crystal; case; method; result
transition state of the gas-phase ligand exchange Ti(N(CH3)2)2Cl2 + SiH2Cl2 → Ti(N(CH3)2)Cl3 + SiH2ClN(CH3)2; step 2 of 2 on the singlet surface; ωB97X-D3(BJ); "Ti–N separation for the bond that undergoes scission in the reaction 2.13 Å; Mayer bond index of the Ti-N bond that the reaction cleaves 0.55; Si–Cl separation for the bond that undergoes scission in the reaction 2.35 Å; Mayer bond index of the Si-Cl bond that the reaction cleaves 0.59; Ti–Cl separation for the bond created by the reaction 2.45 Å; MBO of the Ti–Cl bond that forms in the reaction 0.64"
intermediate of the gas-phase silylation Ti(N(CH3)2)4 + SiH2Cl2 → Ti(N(CH3)2)3(SiHCl2) + HN(CH3)2; S = 0, reacting bonds present: only the original Ti-N and the newly formed H-N; ωB97X-D3(BJ); "Ti–N separation for the bond that undergoes scission in the reaction 2.12 Å; Mayer bond index of the Ti-N bond that the reaction cleaves 0.54; H–Si separation for the bond that undergoes scission in the reaction 2.22 Å; Mayer bond index of the H-Si bond that the reaction cleaves 0.53; Ti–Si separation for the bond created by the reaction 4.29 Å; MBO of the Ti–Si bond that forms in the reaction 0.03"